Crystal & Space group & Case & Method & Remark & Result \\
\hline
Cl:Si0.5Ge0.5(100)-(2×1) with both atoms of every dimer singly Cl-terminated & - & O atom (in C4H10AlO; bonded to C and Al) of reacted AlMe2(OiPr) (split into C4H10AlClO (with Cl from the slab, with no bond to the surface) and CH3 (on Ge)), coverage 0.82 × 10¹⁴ cm⁻² & r2SCAN+rVV10 & one random arrangement of the alloy; other products may be lower & bond length O-C 1.42 Å; bond length O-Al 1.68 Å; height above the adsorbate-free surface's top heavy atom 2.8 Å \\
hydroxylated α-Al2O3(0001), with 15.3 bridging OH per nm² & - & O atom (in C4H10AlO4; bonded to C and O; accepting an H bond from O) of the adsorbed product of the step O-AlMe(OiPr)* + O3 → O-Al(OiPr)(OOOMe)* (earlier: AlMe2(OiPr) monomer binds at O-H and loses Me as CH4), coverage 0.73 per nm² & r2SCAN+rVV10 & the product may have lower forms & bond length O-C 1.42 Å; bond length O-O 1.47 Å; hydrogen-bond length from H to its acceptor (accepted from O) 2.00 Å; height above the adsorbate-free surface's top heavy atom 2.5 Å \\
clean (10-10) surface of wurtzite ZnO & - & O atom (in C4H10AlO; bonded to C and Al, and to Zn of the surface) of the adsorbed product of the step AlMe2(OiPr) → AlMe(OiPr)* + Me*, coverage 0.75 × 10¹⁴ cm⁻² & r2SCAN+rVV10 & the product may have lower forms & bond length O-C 1.45 Å; bond length O-Al 1.81 Å; bond length O-Zn (to the surface) 2.05 Å; height above the adsorbate-free surface's top heavy atom 1.5 Å \\
C & Fd-3m & O on C's site next to Sn on C's site, charge -1, C1 symmetry & PBEsol at r2SCAN's lattice & - & bond length O-C (at the defect) 1.297 Å \\
bare Ru(0001) & - & O atom (bonded to C and Ti, and to Ru of the surface; one of 3 alike) of intact adsorbed Ti(OiPr)4, coverage 0.63 per nm² & r2SCAN+rVV10 & - & bond length O-C 1.43 Å; bond length O-Ti 1.88 Å; bond length O-Ru (to the surface) 2.14 Å; height above the adsorbate-free surface's top heavy atom 2.2 Å \\
hydroxylated monoclinic HfO2(-111), with 2.3 terminal OH and 2.3 bridging OH per nm² & - & O atom (in C8H18HfO2; bonded to C and Hf, and to Hf of the surface) of the adsorbed product of the step O-H* + O-Hf(OtBu)3* → (O)2Hf(OtBu)2* + tBuOH (earlier: Hf(OtBu)4 binds at O-H and loses OtBu as tBuOH), coverage 0.76 per nm² & r2SCAN+rVV10 & the product may have lower forms & bond length O-C 1.46 Å; bond length O-Hf 2.12 Å; bond length O-Hf (to the surface) 2.26 Å; height above the adsorbate-free surface's top heavy atom 0.5 Å \\
clean (100) surface of MgO & - & O atom (bonded to C and Al, and to Mg of the surface) of intact adsorbed AlMe2(OiPr), coverage 0.71 × 10¹⁴ cm⁻² & r2SCAN+rVV10 & - & bond length O-C 1.41 Å; bond length O-Al 1.77 Å; bond length O-Mg (to the surface) 2.04 Å; height above the adsorbate-free surface's top heavy atom 2.1 Å \\
(101) face of alpha-cristobalite SiO2 carrying 4.9 hydroxyls per square nanometre as single silanols & - & O atom (in C2H6GaO3; bonded to C and O) of the adsorbed product of the step O-GaMe2* + O3 → O-GaMe(OOOMe)* (earlier: GaMe3 binds at O-H and loses Me as CH4), coverage 0.61 × 10¹⁴ cm⁻² & r2SCAN+rVV10 & the product may have lower forms & bond length O-C 1.42 Å; bond length O-O 1.43 Å; height above the adsorbate-free surface's top heavy atom 1.8 Å \\
clean rutile-TiO2(110) slab & - & O atom (in C5HF6O2; bonded to C, and to Ti of the surface; one of 2 alike) of reacted hexafluoroacetylacetone (enol) (split into C5HF6O2 (on Ti) and H (on O)), coverage 0.87 × 10¹⁴ cm⁻² & r2SCAN+rVV10 & other products may be lower & bond length O-C 1.26 Å; bond length O-Ti (to the surface) 2.04 Å; height above the adsorbate-free surface's top heavy atom 0.8 Å \\
AlN(0001) surface with 3/4 of the topmost Al atoms terminated by NH2 and the remaining 1/4 by NH3 & - & O atom (in CO2; bonded to C, and to Al of the surface) of reacted CO2 (turned into CH2NO2 (with NH2 from the slab, on Al)), coverage 1.00 × 10¹⁴ cm⁻² & r2SCAN+rVV10 & the slab has an unscreened polarization field; other products may be lower & bond length O-C 1.32 Å; bond length O-Al (to the surface) 1.77 Å; height above the adsorbate-free surface's top heavy atom -0.1 Å \\
hydroxylated cubic bixbyite In2O3(111) (3.4 bridging OH/nm²) & - & O atom (in C2H5O; bonded to C, and to 2 In of the surface) of the adsorbed product of the step OH* + EtOH → OEt* + H2O, coverage 0.56 × 10¹⁴ cm⁻² & r2SCAN+rVV10 & the product may have lower forms & bond length O-C 1.40 Å; shortest bond length O-In (to the surface) 2.23 Å; longest bond length O-In (to the surface) 2.28 Å; height above the adsorbate-free surface's top heavy atom 0.0 Å \\